First-principles data

hexagonal BaAgIn (#187) by DFT-r2SCAN → shear modulus 13 GPa, Young's modulus 35 GPa
Li3BiO3 (P-3) by DFT-HSE06 → formation energy -1.6 eV per atom
BeCr3O6 (Pmn21) by r2SCAN+U → volume 9 Å³ per atom
tetragonal RbKPdSe₆ (#84) by r2SCAN+rVV10 → formation energy -0.6 eV per atom